Calculations on the reaction Al(N(CH3)2)3* + ScI3* → Al(N(CH3)2)3I* + ScI2* on Al/Sc-terminated Al3Sc(111) with harmonic transition-state theory on RPBE//rev-vdW-DF2 yield a log10 of the forward rate constant in s⁻¹ at 200 °C, per site at unit coverages of -3.1, a log10 of the forward rate constant in s⁻¹ at 300 °C, per site at unit coverages of -0.7, a log10 of the forward rate constant in s⁻¹ at 400 °C, per site at unit coverages of 1.0 and a common logarithm of the rate constant of the back reaction in s⁻¹ per site, at 300 °C and unit coverages of 13.1.